{"formula": "La2AcPuO8", "sg": "P2/m", "xc": "r²SCAN shifted to the HSE06 gap", "real part of the refractive index at 589 nm with the electric field 31° off the a axis": 2.37, "refractive index at 589 nm at 38° to the c axis": 2.59, "refractive index n along [010] at λ = 589 nm": 2.65}
{"formula": "ZnSr₂SbP", "sg": "P2₁/m", "xc": "r²SCAN+rVV10 shifted to the HSE06 gap", "refractive index at 589 nm at 3° to the c axis": 3.38, "index of refraction at 589 nm approximately perpendicular to the bc-plane": 4.11, "refractive index n along [010] at λ = 589 nm": 4.57}
{"formula": "BP₃N₆", "sg": "P2₁/c", "xc": "r²SCAN shifted to the HSE06 gap", "refractive index at 589 nm at 5° to the c axis": 2.03, "refractive index n along [010] at λ = 589 nm": 2.05, "index of refraction at 589 nm approximately perpendicular to the bc-plane": 2.09}
{"formula": "PaCs₂Cl₂F₄", "sg": "C2/m", "xc": "r²SCAN+rVV10 shifted to the HSE06 gap", "refractive index at 589 nm at 25° to the c axis": 1.55, "refractive index n along [010] at λ = 589 nm": 1.57, "real part of the refractive index at 589 nm with the electric field 21° off the a axis": 1.61}
{"formula": "VPaRbO₅", "sg": "C2/c", "xc": "r²SCAN shifted to the HSE06 gap", "refractive index at 589 nm at 9° to the c axis": 2.05, "index of refraction at 589 nm approximately perpendicular to the bc-plane": 2.32, "refractive index n along [010] at λ = 589 nm": 2.40}
{"formula": "ordered Cs₀.₅Na₁.₅U₂MoO₁₀", "sg": "P1̄", "xc": "r²SCAN shifted to the HSE06 gap + spin-orbit coupling", "refractive index at 589 nm at 10° to the c axis": 1.98, "real part of the refractive index at 589 nm with the electric field 18° off the a axis": 1.99, "589 nm refractive index along an indicatrix axis inclined at 17° to b": 2.00}
{"formula": "C₁₀H₈Cu₃I₃N₂S", "sg": "P1̄", "xc": "r²SCAN+rVV10 shifted to the HSE06 gap", "589 nm refractive index along an indicatrix axis inclined at 23° to b": 2.16, "real part of the refractive index at 589 nm with the electric field 18° off the a axis": 2.29, "refractive index at 589 nm at 65° to the c axis": 2.83}
{"formula": "AlH5C6OCl2", "sg": "P-1", "xc": "r²SCAN+rVV10 shifted to the HSE06 gap", "real part of the refractive index at 589 nm with the electric field 22° off the a axis": 1.59, "589 nm refractive index along an indicatrix axis inclined at 35° to b": 1.81, "589 nm refractive index along an indicatrix axis inclined at 60° to b": 1.83}
{"formula": "Y₂SiS₅", "sg": "P2₁/c", "xc": "r²SCAN shifted to the HSE06 gap", "principal refractive index at 589 nm (axis nearly normal to the ab plane)": 2.59, "real part of the refractive index at 589 nm with the electric field 7° off the a axis": 2.65, "refractive index n along [010] at λ = 589 nm": 2.69}
{"formula": "SmKSiSe₄", "sg": "P2₁", "xc": "r²SCAN+rVV10 shifted to the HSE06 gap", "principal refractive index at 589 nm (axis nearly normal to the ab plane)": 2.38, "refractive index n along [010] at λ = 589 nm": 2.46, "real part of the refractive index at 589 nm with the electric field 5° off the a axis": 2.52}
{"formula": "TcKBrCl₆", "sg": "C2", "xc": "r²SCAN+rVV10 shifted to the HSE06 gap", "refractive index n along [010] at λ = 589 nm": 1.84, "nc(589 nm)": 1.89, "index of refraction for 589 nm light polarized perpendicular to the bc-plane": 2.39}
{"formula": "HfTeSe", "sg": "C2/m", "xc": "r²SCAN+rVV10 shifted to the HSE06 gap", "refractive index n along [010] at λ = 589 nm": 4.19, "index of refraction for 589 nm light polarized perpendicular to the bc-plane": 3.19, "nc(589 nm)": 4.91}
{"formula": "TaF₅", "sg": "Cc", "xc": "r²SCAN+rVV10 shifted to the HSE06 gap", "nc(589 nm)": 1.54, "refractive index n along [010] at λ = 589 nm": 1.61, "index of refraction for 589 nm light polarized perpendicular to the bc-plane": 1.63}
{"formula": "Ag₃K₇O₈", "sg": "P1", "xc": "r²SCAN shifted to the HSE06 gap", "real part of the refractive index at 589 nm with the electric field 46° off the a axis": 1.68, "589 nm refractive index along an indicatrix axis inclined at 27° to b": 2.12, "real part of the refractive index at 589 nm with the electric field 44° off the a axis": 2.33}
{"formula": "CdCs₂Br₄", "sg": "Pnma", "xc": "r²SCAN+rVV10 shifted to the HSE06 gap", "index of refraction along a at a wavelength of 589 nm": 1.79, "refractive index n along [010] at λ = 589 nm": 1.77, "nc(589 nm)": 1.76}
{"formula": "C₁₀H₂₈Cl₄N₄O₄", "sg": "P1̄", "xc": "r²SCAN+rVV10 shifted to the HSE06 gap", "principal refractive index at 589 nm (axis nearly normal to the ab plane)": 1.60, "real part of the refractive index at 589 nm with the electric field 4° off the a axis": 1.62, "589 nm refractive index along an indicatrix axis inclined at 4° to b": 1.63}
{"formula": "CsBi2Br7", "sg": "P-1", "xc": "r²SCAN+rVV10 shifted to the HSE06 gap", "real part of the refractive index at 589 nm with the electric field 21° off the a axis": 2.26, "principal refractive index at 589 nm (axis nearly normal to the ab plane)": 2.28, "589 nm refractive index along an indicatrix axis inclined at 34° to b": 2.29}
{"formula": "C₄H₂O₃", "sg": "P2₁2₁2₁", "xc": "r²SCAN+rVV10 shifted to the HSE06 gap", "index of refraction along a at a wavelength of 589 nm": 1.60, "refractive index n along [010] at λ = 589 nm": 1.58, "nc(589 nm)": 1.92}
{"formula": "Tl2BaMo2O8", "sg": "R-3m", "xc": "r²SCAN shifted to the HSE06 gap", "n⊥c (λ = 589 nm)": 2.12, "nc(589 nm)": 2.11}
{"formula": "ZnC₆H₂O₄N₂·2H₂O", "sg": "P1̄", "xc": "r²SCAN+rVV10 shifted to the HSE06 gap", "real part of the refractive index at 589 nm with the electric field 52° off the a axis": 1.50, "refractive index at 589 nm at 16° to the c axis": 1.87, "589 nm refractive index along an indicatrix axis inclined at 36° to b": 1.96}
{"formula": "CdAtBr", "sg": "P2₁/m", "xc": "r²SCAN shifted to the HSE06 gap + spin-orbit coupling", "real part of the refractive index at 589 nm with the electric field 12° off the a axis": 2.45, "refractive index at 589 nm at 15° to the c axis": 2.52, "refractive index n along [010] at λ = 589 nm": 2.62}
{"formula": "CsSr2BiO5", "sg": "Immm", "xc": "r²SCAN shifted to the HSE06 gap", "index of refraction along a at a wavelength of 589 nm": 1.99, "refractive index n along [010] at λ = 589 nm": 1.98, "nc(589 nm)": 2.06}
{"formula": "Sc₆AtO₁₂", "sg": "R3̄", "xc": "r²SCAN shifted to the HSE06 gap", "n⊥c (λ = 589 nm)": 2.35, "nc(589 nm)": 2.30}
{"formula": "Fe₂CrP₃O₁₂", "sg": "R3̄c", "xc": "r²SCAN+U shifted to the HSE06 gap", "n⊥c (λ = 589 nm)": 1.87, "nc(589 nm)": 1.89}